r²SCAN run on CsCl-type RuAl(110) / about 10 Å of melt-quenched Ti2ON / CsCl-type RuAl(110) junction, the lowest in energy of 3 small samples, listed from the bottom up, close-packed rows parallel (remark: a learned potential made the glass; the film is partly ordered) finished: net Bader charge per unit area of the lower RuAl = -3.1 e/nm², net Bader charge per unit area of the Ti2ON = 8.9 e/nm², net Bader charge per unit area of the upper RuAl = -5.8 e/nm²